r²SCAN+rVV10 gives a W atom (in C4O4W; bonded to 4 C, and to 3 Ir of the surface) of the adsorbed product of the step W(CO)5* → W(CO)4* + CO* (earlier: W(CO)6 dissociates at its bond to CO) on bare Ir(111) surface (at a coverage of 0.98/nm²) (remark: the product may have lower forms) a shortest bond length W-C of 1.99 Å, a longest bond length W-C of 2.05 Å, a shortest bond length W-Ir (to the surface) of 2.64 Å, a longest bond length W-Ir (to the surface) of 3.01 Å and a height above the adsorbate-free surface's top heavy atom of 2.3 Å.
r²SCAN+rVV10 predicts that a W atom (bonded to 6 C, and to Ga of the surface) of intact adsorbed W(CO)6 on bare amorphous InGaZnO4 (coverage 0.86 per nm²) (remark: one small patch, and a learned potential made the glass; a bond of the surface opens) has a shortest bond length W-C of 2.01 Å, a longest bond length W-C of 2.28 Å, a bond length W-Ga (to the surface) of 2.72 Å and a height above the adsorbate-free surface's top heavy atom of 0.8 Å.